First-principles data

According to r2SCAN+rVV10, a hexagonal Ti(0001)/monoclinic Lu2SiO5(11-1) junction, coincidence cell 2 has a shortest interatomic distance across the interface of 1.95 Å and an interface dipole Δ of 2.88 eV.
According to r2SCAN+rVV10, P-6m2 WN(10-10) on Fd-3m Co3O4(100), fit 2 has a shortest interatomic distance across the interface of 1.79 Å and an interface dipole Δ of -0.286 eV.